Compound  Symmetry  Method  Theoretical least direct gap [eV]
BaCoBr4  I41/amd  r2SCAN+U+rVV10  3.40